the gas-phase dissociative electron attachment e⁻ + nOctSH → CH3CH2CH2CH2CH2CH2CH2CH2 + SH⁻, parent molecule: 1-octanethiol; CCSD(T)//ωB97X-D3(BJ) (remark: not checked against measurements); minimum energy thermochemically required for the reaction at 0 K 0.89 eV
reaction CF3CF2CHF2(g) + e⁻ → CHF2CFCF3(g) + F⁻(g), parent molecule: 1,1,1,2,2,3,3-heptafluoropropane; r2SCAN-D4//ωB97X-D3(BJ) (remark: not checked against measurements); minimum energy thermochemically required for the reaction at 0 K 1.53 eV
dissociative electron ionisation of an isolated BH2F molecule giving neutral BH2, F⁺ and 2 outgoing electrons; CCSD(T)//ωB97X-D3(BJ) (remark: not checked against measurements); minimum energy thermochemically required for the reaction at 0 K 24.59 eV
electron-impact cracking of In(NCO)2 gas to In(NCO)⁺ + NCO + 2e⁻; CCSD(T)//ωB97X-D3(BJ) (remark: not checked against measurements); minimum energy thermochemically required for the reaction at 0 K 11.03 eV
dissociative ionization of gaseous WO by electron impact to form W⁺ + O + 2 e⁻; CCSD(T)//ωB97X-D3(BJ) (remark: not checked against measurements; a large triples correction; includes a large, rough spin-orbit shift; a ground state's spin is unsure); minimum energy thermochemically required for the reaction at 0 K 15.04 eV
dissociative electron attachment to gas-phase SiF2(NH2)2 producing SiF2(NH2)⁻ and NH2; B2GP-PLYP-D3(BJ)//ωB97X-D3(BJ) (remark: not checked against measurements); minimum energy thermochemically required for the reaction at 0 K 3.36 eV
gas-phase ion-pair formation e⁻ + iPr → CH3CH⁺ (rearranged) + CH3⁻ + e⁻, parent molecule: isopropyl radical; r2SCAN-D4//ωB97X-D3(BJ) (remark: not checked against measurements); minimum energy thermochemically required for the reaction at 0 K 11.54 eV
dissociative electron ionisation of an isolated SeH(NCO) molecule giving neutral Se(NCO), H⁺ and 2 outgoing electrons; B2GP-PLYP-D3(BJ)//ωB97X-D3(BJ) (remark: not checked against measurements); minimum energy thermochemically required for the reaction at 0 K 16.47 eV
gas-phase dissociative electron attachment e⁻ + IrCp(CO)(NH3) → Ir(CO)(NH3)⁻ + Cp; ωB97M-V//ωB97X-D3(BJ) (remark: not checked against measurements); minimum energy thermochemically required for the reaction at 0 K 2.69 eV
gas-phase dissociative electron attachment e⁻ + Sb(OEt)3 → Sb(OEt)2 + OEt⁻; ωB97M-V//ωB97X-D3(BJ) (remark: not checked against measurements); minimum energy thermochemically required for the reaction at 0 K 1.65 eV
dissociative ionization of gas-phase C2F5I by electron impact to give CF3CFI⁺ + F + 2e⁻, parent molecule: pentafluoroiodoethane; PBE0-D3(BJ)//ωB97X-D3(BJ); minimum energy thermochemically required for the reaction at 0 K 13.34 eV
gas-phase NH2⁺ formation via e⁻ + GeCl(NH2)2 → GeCl(NH2) + NH2⁺ + 2e⁻; B2GP-PLYP-D3(BJ)//ωB97X-D3(BJ) (remark: not checked against measurements); minimum energy thermochemically required for the reaction at 0 K 12.51 eV
dissociative electron ionisation of an isolated FeH2 molecule giving neutral FeH, H⁺ and 2 outgoing electrons; CCSD(T)//ωB97X-D3(BJ) (remark: not checked against measurements; spin-contaminated); minimum energy thermochemically required for the reaction at 0 K 16.60 eV
AsCl⁻ formation by electron attachment to gas-phase AsClBr with loss of a neutral bromine atom; ωB97M-V//ωB97X-D3(BJ) (remark: not checked against measurements); minimum energy thermochemically required for the reaction at 0 K 1.23 eV
dissociative electron ionisation of an isolated CH2F2 molecule giving neutral CHF2, H⁺ and 2 outgoing electrons; B2GP-PLYP-D3(BJ)//ωB97X-D3(BJ) (remark: this method's mean absolute error is over its lab check's limit); minimum energy thermochemically required for the reaction at 0 K 17.79 eV
dissociative ionization of gas-phase HfCl4(OH2) by electron impact to give HfCl3(OH2)⁺ + Cl + 2e⁻; B2GP-PLYP-D3(BJ)//ωB97X-D3(BJ) (remark: not checked against measurements); minimum energy thermochemically required for the reaction at 0 K 11.22 eV